Calculated properties

Calculations on the neutral Hᵢ defect in tetragonal Sr₂Rh₃PdGe₄ in #115 (30-atom supercell) with GGA-PBEsol yield a DOS near E_F (about ±0.4 eV) of 0.586 states/eV per atom.
Calculations on EuCd2Sb2 in P-3m1 with SOGGA yield a DOS near E_F (about ±0.4 eV) of 1.320 states/eV per atom, a spin polarization near the Fermi level of 94.22 % and a largest on-site spin moment of 6.607 Bohr magnetons.
With SCAN, we obtain for cubic ScWF₆ in #225 (remark: doubtful: a missing or small moment may come from starting with too little spin, or none) a DOS near E_F (about ±0.4 eV) of 0.938 states/eV per atom.
With rMS-RPBEl, we obtain for Cd substituting for In in Ba5Pt2In in Fmmm (1 in 4) a DOS near E_F (about ±0.4 eV) of 0.776 states/eV per atom.
With AM05, we obtain for the Nb_Hf defect (site 2 of 3) in trigonal Hf₃W₃C₄Si₂ in #156 (with 16.7% niobium) a DOS near E_F (about ±0.4 eV) of 0.422 states/eV per atom.
Calculations on the N_C defect (next to 3 Mo and 1 W) in trigonal W₂MoSiC₄ in #156 (1/16 substitution) with HSE06 yield a DOS near E_F (about ±0.4 eV) of 0.352 states/eV per atom.
With r2SCAN+SOC, we obtain for Sn substituting for Sb in Ti6CSb in R-3 (1 in 4) a DOS near E_F (about ±0.4 eV) of 0.727 states/eV per atom.
With HSEsol, we obtain for ScPt5Sb in P4/mmm (remark: doubtful: the average over energy may be far from the value at the Fermi level itself, and can even change the other way) a DOS near E_F (about ±0.4 eV) of 0.138 states/eV per atom.
With LDA, we obtain for the Al_Zn defect in hexagonal CaZnGe in #194 (1/8 substitution) a DOS near E_F (about ±0.4 eV) of 0.318 states/eV per atom.
Calculations on the P_N defect (next to 2 Hf, 3 Sc and 1 Zr) in rhombohedral Sc₄Hf₃ZrN₈ in #166 (1/16 substitution) with r2SCAN+SOC yield a DOS near E_F (about ±0.4 eV) of 0.231 states/eV per atom.
With HSE06, we obtain for CaLa2Ag6 in P6/mmm a DOS near E_F (about ±0.4 eV) of 0.571 states/eV per atom.
Calculations on a neutral Mo vacancy (next to 4 Mo and 4 Nb) in Nb7Mo5 in Cmmm (24-atom cell) with r²SCAN yield a DOS near E_F (about ±0.4 eV) of 0.919 states/eV per atom.
Calculations on the Sb_Sn defect (next to 4 Sn and 2 Te) in tetragonal Sn₃Te in #123 (1/24 substitution) with LDA yield a DOS near E_F (about ±0.4 eV) of 0.454 states/eV per atom.
Calculations on the As_Se defect (site 7 of 10) in trigonal ZrSnPt₃Se₁₀ in #156 (1/30 substitution) with GFN1-xTB (tight binding) yield a DOS near E_F (about ±0.4 eV) of 0.397 states/eV per atom.
Calculations on orthorhombic Au₃Ag in #65 with WC (remark: doubtful) yield a DOS near E_F (about ±0.4 eV) of 0.265 states/eV per atom.
With GGA-PBEsol, we obtain for tetragonal La₂InSi₂ in #127 a DOS near E_F (about ±0.4 eV) of 0.467 states/eV per atom.
Calculations on orthorhombic Hf₆MnVN₂ in #38 with r²SCAN yield a DOS near E_F (about ±0.4 eV) of 0.580 states/eV per atom, a spin polarization near the Fermi level of -14.18 %, a Hill shear modulus of 89.97 GPa, a polycrystalline Young's modulus (Hill) of 224.2 GPa, a largest on-site spin moment of 3.667 Bohr magnetons and a Poisson's ratio ν_H in the Hill approximation of 0.246.
With GGA-PBEsol, we obtain for monoclinic Ti₆As₂O in #12 a DOS near E_F (about ±0.4 eV) of 0.711 states/eV per atom, a Hill shear modulus of 81.64 GPa, a polycrystalline Young's modulus (Hill) of 209.6 GPa, a Poisson's ratio ν_H in the Hill approximation of 0.284, an aggregate compressional wave velocity V_P of 6.781 km s⁻¹ and a transverse sound velocity v_t of the polycrystalline aggregate of 3.727 km s⁻¹.
With HSE06, we obtain for tetragonal Ra₂LuMoO₆ in #139 a DOS near E_F (about ±0.4 eV) of 0.365 states/eV per atom.
Calculations on Co substituting for Ir in B2 IrAl in Pm-3m (1 in 16) with revTPSS yield a DOS near E_F (about ±0.4 eV) of 0.218 states/eV per atom, a spin polarization near the Fermi level of 24.33 %, a net spin magnetic moment per cell of 1.386 Bohr magnetons and a largest on-site spin moment of 1.056 Bohr magnetons.
With HSE06, we obtain for the neutral Au_Pd defect in tetragonal Zr₄PdAu in #123 (24-atom supercell) a DOS near E_F (about ±0.4 eV) of 0.492 states/eV per atom.
With r2SCAN+rVV10, we obtain for the neutral V_Pt defect (14-fold site) in tetragonal Pt₃NiAl₄ in #123 (32-atom supercell) a DOS near E_F (about ±0.4 eV) of 0.341 states/eV per atom.
With optB86b-vdW, we obtain for cubic TiNbCo₆ in #225 a DOS near E_F (about ±0.4 eV) of 1.245 states/eV per atom.
With OFR2, we obtain for the Ge_Ga defect in hexagonal Hf₅GaSb₃ in #193 (1/4 substitution) a DOS near E_F (about ±0.4 eV) of 0.415 states/eV per atom.
With GGA-PBEsol, we obtain for Pb substituting for Ga (4-fold site) in BaGa4 in I4/mmm (1 in 20) a DOS near E_F (about ±0.4 eV) of 0.270 states/eV per atom.
With r2SCAN+rVV10, we obtain for tetragonal Ir₃Si in #140 a DOS near E_F (about ±0.4 eV) of 0.529 states/eV per atom.
Calculations on hexagonal La₂Zn₆Ge₃ in #189 with r2SCAN+SOC yield a DOS near E_F (about ±0.4 eV) of 0.151 states/eV per atom.
With HSE06, we obtain for the Si_Al defect (4-fold site) in monoclinic Hf₂Zr₂Al₂C₅ in #8 (1/6 substitution) a DOS near E_F (about ±0.4 eV) of 0.205 states/eV per atom.
With r²SCAN, we obtain for the neutral Al_Ni defect in tetragonal NiAl₅ in #140 (48-atom supercell) a DOS near E_F (about ±0.4 eV) of 0.281 states/eV per atom.
Calculations on the Cr_Sn defect in A15 V₃Sn in #223 (1/8 substitution) with r²SCAN yield a DOS near E_F (about ±0.4 eV) of 1.173 states/eV per atom.
With r²SCAN, we obtain for a neutral Pt vacancy (site 2 of 2) in WPt3 in Pmmn (32-atom cell) a DOS near E_F (about ±0.4 eV) of 0.552 states/eV per atom.
Calculations on As substituting for Pd (4-fold site) in Pd2Si in P31m (1 in 18) with TM (remark: doubtful: it relaxed to a cell whose proportions differ from the given one's by over 8%) yield a DOS near E_F (about ±0.4 eV) of 0.222 states/eV per atom.